First-principles data

Formula; Symmetry; Method; Remark; Energy of mixing from Si4CGe3 and Si4CSn3 in the P-4m2 structure [meV/atom]
tetragonal Si4CSn2Ge; P-4m2, #115; rMS-RPBEl; doubtful: it includes the strain energy of another functional's geometry; 28.03